DFT results

formula, system, theory, remark, result
β-Si3N4(0001) with 6.0 NH2 and 6.0 NH per nm², "Si atom (in a molecule with no bond to the surface; bonded to H and 3 N) of intact adsorbed SiH(NMe2)3, coverage 0.67 per nm²", r2SCAN+rVV10, -, bond length Si-H 1.50 Å; bond length Si-N 1.72 Å; height above the adsorbate-free surface's top heavy atom 3.5 Å
a-Al2O3 (7.2 F/nm²), "Si atom (bonded to H and 3 C) of intact adsorbed SiHMe3, coverage 0.90 per nm²", r2SCAN+rVV10, "one small patch, and a learned potential made the glass; the surface is metastable, as it has a lower form", bond length Si-H 1.54 Å; shortest bond length Si-C 1.85 Å; longest bond length Si-C 1.86 Å; height above the adsorbate-free surface's top heavy atom 1.2 Å
hydroxylated anatase TiO2(001) slab with 4.7 terminally bound OH per nm² of surface, "Si atom (in H2ISi; bonded to 2 H and I, and to O of the surface) of reacted SiH2I2 (split into H2ISi (on O) and I (on Ti)), coverage 0.78 per nm²", r2SCAN+rVV10, the real surface's full reconstruction is left out; other products may be lower, bond length Si-H 1.47 Å; bond length Si-I 2.54 Å; bond length Si-O (to the surface) 1.61 Å; height above the adsorbate-free surface's top heavy atom 1.8 Å
clean Pt(111) surface, "Si atom (in SiH2; bonded to 2 H, and to 2 Pt of the surface) of the adsorbed product of the step SiH2Cl* → SiH2* + Cl* (earlier: SiH2Cl2 dissociates at its bond to Cl), coverage 0.94 per nm²", r2SCAN+rVV10, the program warned about the relaxation's electronic state; the product may have lower forms, bond length Si-H 1.49 Å; shortest bond length Si-Pt (to the surface) 2.30 Å; longest bond length Si-Pt (to the surface) 2.31 Å; height above the adsorbate-free surface's top heavy atom 2.0 Å